crystal	symmetry	system	theory	remark	static dielectric constant κ
Li2GaBS4	I-4	on the lattice of Li2ScBS4	PBEsol	-	8
ZnSiAsP	I212121	-	PBEsol	doubtful	13
monoclinic ordered AuGaS0.5Se1.5	C2, monoclinic	-	r²SCAN	doubtful: this method may have relaxed the cell to another structure than the given one	11
BaBiPO6	P312	-	r²SCAN+D3(BJ)	-	12
orthorhombic ordered Mg0.5Cd0.5Se0.5S0.5	Pmm2, orthorhombic	-	r²SCAN	-	31
rhombohedral AuCsBr6	R-3, rhombohedral	-	r²SCAN	doubtful	8
monoclinic MoInO4F	C2/m, monoclinic	-3% strain applied along the [001] axis	r²SCAN	-	6
rhombohedral TlAsF6	R-3m, rhombohedral	-	r²SCAN	-	9